Calculated properties

## CdPa2NpO8 [I-4m2]
r2SCAN results
electron effective mass: 8.30 m_0

## MnTa2O6 [Pbcn]
r2SCAN+U results
conduction-band density-of-states effective mass: 5.8 m_0
effective density of states for electrons at T = 300 K: 3.5e+20 cm^-3
energy distance to the next-lowest conduction band with the same spin orientation: 0.00 eV
hole eff. mass: 6.4 m_0
valence-band density-of-states effective mass: 11 m_0
hole effective density of states (Nv) at 300 K: 9.3e+20 cm^-3